{"formula": "Im3̄m sodium(100) grown on F4̄3m aluminum phosphide (110)", "xc": "r2SCAN+rVV10", "remark": "this method failed a lab check: work of separation", "work of separation [J/m2]": 0.84}
{"formula": "P6₃mc gallium nitride (101̄0) grown on C2/m arsenic telluride (100)", "xc": "r2SCAN+rVV10", "work of separation [J/m2]": 0.38, "shortest distance across the interface [Å]": 2.36, "interface dipole potential [eV]": 0.80}
{"formula": "P6/mmm LaZn₅(101̄0) grown on Pnma IrGe(101)", "xc": "r2SCAN+rVV10", "work of separation [J/m2]": 3.13, "shortest distance across the interface [Å]": 2.44, "Φ(film) − Φ(substrate) [eV]": -1.06}
{"formula": "Fm3̄m radium fluoride (110) grown on I4̄2d silver aluminum telluride (101)", "xc": "r2SCAN+rVV10", "work of separation [J/m2]": 0.54, "shortest distance across the interface [Å]": 1.72, "interface dipole potential [eV]": -1.60}
{"formula": "I4₁/a strontium molybdate (112) grown on I4̄2d silica(110)", "xc": "r2SCAN+rVV10", "work of separation [J/m2]": 1.11, "shortest distance across the interface [Å]": 1.63, "interface dipole potential [eV]": -0.53}
{"formula": "Al-ended aluminum diboride (101̄4) covered by nickel monoaluminide (110)", "xc": "r2SCAN+rVV10", "remark": "this method failed its lab check", "work of separation [J/m2]": 2.53, "work of adhesion (capped at twice the metal surface energy) [J/m2]": 2.53, "equilibrium contact angle [degrees]": 75}
{"formula": "Ia3̄ lanthanum oxide (110) grown on P3̄m1 BaMg₂Bi₂(101̄1)", "xc": "r2SCAN+rVV10", "work of separation [J/m2]": 1.06, "shortest distance across the interface [Å]": 1.95, "interface dipole potential [eV]": -1.91}
{"formula": "F4̄3m copper(I) bromide (110) grown on I4/mmm bismuth oxyselenide (103)", "xc": "r2SCAN+rVV10", "work of separation [J/m2]": 0.44, "shortest distance across the interface [Å]": 1.90, "interface dipole potential [eV]": 0.99}
{"formula": "Pnma yttrium fluoride (010) grown on F4̄3m SiGe(110)", "xc": "r2SCAN+rVV10", "work of separation [J/m2]": 0.51, "shortest distance across the interface [Å]": 1.70, "interface dipole potential [eV]": -0.73}
{"formula": "P3̄m1 tantalum hemicarbide (101̄0) grown on I4/mcm dicobalt boride (101)", "xc": "r2SCAN+rVV10", "work of separation [J/m2]": 6.08, "shortest distance across the interface [Å]": 2.24, "Φ(film) − Φ(substrate) [eV]": -0.16}
{"formula": "Pnma Ir₃Si₄(100) grown on Cmcm calcium sulfate (001)", "xc": "r2SCAN+rVV10", "remark": "this method failed a lab check: work of separation", "work of separation [J/m2]": 0.67}
{"formula": "Fd-3m Ge(110) on F-43m BeTe(110)", "xc": "r2SCAN+rVV10", "work of separation [J/m2]": 1.61, "minimum film–substrate interatomic distance [Å]": 2.24, "interface dipole energy [eV]": 0.41}
{"formula": "Fd3̄m YIr₂(111) grown on R3̄m Ti₅Al₂C₃(0001)", "xc": "r2SCAN+rVV10", "work of separation [J/m2]": 4.11, "shortest distance across the interface [Å]": 2.60, "Φ(film) − Φ(substrate) [eV]": -1.30}
{"formula": "I4̄2d zinc germanium arsenide (110) grown on P1̄ calcium pyrovanadate (001)", "xc": "r2SCAN+rVV10", "work of separation [J/m2]": 0.47, "shortest distance across the interface [Å]": 1.84, "interface dipole potential [eV]": -0.39}
{"formula": "Fm3̄m lithium iodide (110) grown on I4̄2d copper aluminum ditelluride (110)", "xc": "r2SCAN+rVV10", "work of separation [J/m2]": 0.58, "shortest distance across the interface [Å]": 2.69, "interface dipole potential [eV]": -0.85}
{"formula": "Fm3̄m PaAs(100) grown on R3m zirconium dichloride (0001)", "xc": "r2SCAN+rVV10", "remark": "this method failed a lab check: work of separation", "work of separation [J/m2]": 0.36}
{"formula": "tungsten disilicide (101) covered by cobalt aluminide (110)", "xc": "r2SCAN+rVV10", "work of separation [J/m2]": 4.05, "work of adhesion (capped at twice the metal surface energy) [J/m2]": 4.05, "equilibrium contact angle [degrees]": 59, "equilibrium interfacial distance d_0 [Å]": 1.79}
{"formula": "P4̄m2 Si₃Ge(112) [diamond structure (110)] grown on F4̄3m ScNiBi(110)", "xc": "r2SCAN+rVV10", "work of separation [J/m2]": 2.06, "shortest distance across the interface [Å]": 2.26, "interface dipole potential [eV]": 1.13}
{"formula": "potassium magnesium fluoride (110) covered by indium(101)", "xc": "r2SCAN+rVV10", "remark": "this method failed a lab check: a work of adhesion's change between two substrates", "work of separation [J/m2]": 0.34, "work of adhesion (capped at twice the metal surface energy) [J/m2]": 0.34, "equilibrium contact angle [degrees]": 110}
{"formula": "P6/mmm hafnium diboride (101̄1) grown on Pna2₁ zinc chloride (010)", "xc": "r2SCAN+rVV10", "remark": "this method failed a lab check: work of separation", "work of separation [J/m2]": 1.11}
{"formula": "P-3m1 PtTe2(0001) on I-4 Ni3P(110)", "xc": "r2SCAN+rVV10", "work of separation [J/m2]": 1.21, "shortest distance across the interface [Å]": 2.44, "Φ(film) − Φ(substrate) [eV]": -0.35}
{"formula": "Cmcm YGe(001) grown on I4̄2d magnesium germanium phosphide (110)", "xc": "r2SCAN+rVV10", "remark": "this method failed a lab check: work of separation", "work of separation [J/m2]": 1.53}
{"formula": "R3̄m bismuth(011̄2) grown on R3̄c aluminum fluoride (101̄4)", "xc": "r2SCAN+rVV10", "remark": "this method failed a lab check: work of separation", "work of separation [J/m2]": 0.18}
{"formula": "P41212 TeO2(110) on R-3m MgAl2Se4(0001)", "xc": "r2SCAN+rVV10", "work of separation [J/m2]": 0.17, "shortest distance across the interface [Å]": 3.47, "interface dipole potential [eV]": 0.02}
{"formula": "Imma silicon triboride (110) grown on R3̄m LaCuO₂(011̄2)", "xc": "r2SCAN+rVV10", "work of separation [J/m2]": 1.93, "shortest distance across the interface [Å]": 1.41, "interface dipole potential [eV]": 1.49}
{"formula": "Fm3̄m triiron aluminide (110) grown on P4/mbm Hf₃Si₂(110)", "xc": "r2SCAN+rVV10", "work of separation [J/m2]": 4.06, "shortest distance across the interface [Å]": 2.18, "Φ(film) − Φ(substrate) [eV]": 0.38}
{"formula": "P6₃/mmc lanthanum(0001) grown on Pmn2₁ copper selenophosphate (010)", "xc": "r2SCAN+rVV10", "remark": "this method failed a lab check: work of separation", "work of separation [J/m2]": 6.00}
{"formula": "P6₃/m Nb₃S₄(101̄0) grown on Cmcm niobium monoboride (010)", "xc": "r2SCAN+rVV10", "work of separation [J/m2]": 3.10, "shortest distance across the interface [Å]": 2.38, "Φ(film) − Φ(substrate) [eV]": 1.06}
{"formula": "P6̄2m tantalum nitride (101̄1) grown on Fm3̄m cesium zirconium chloride (100)", "xc": "r2SCAN+rVV10", "remark": "this method failed a lab check: work of separation", "work of separation [J/m2]": 0.36}
{"formula": "Fm3̄m tantalum nitride (100) grown on P2₁3 rhodium silicide (100)", "xc": "r2SCAN+rVV10", "work of separation [J/m2]": 2.37, "shortest distance across the interface [Å]": 2.52, "Φ(film) − Φ(substrate) [eV]": -1.45}
{"formula": "P63/m Ti3Se4(11-20) on P63/mmc AuSn(10-10)", "xc": "r2SCAN+rVV10", "work of separation [J/m2]": 0.70, "shortest distance across the interface [Å]": 2.68, "Φ(film) − Φ(substrate) [eV]": 0.12}
{"formula": "C2 barium dititanate (101̄) grown on Fd3̄m germanium(110)", "xc": "r2SCAN+rVV10", "work of separation [J/m2]": 0.97, "shortest distance across the interface [Å]": 1.87, "interface dipole potential [eV]": -0.39}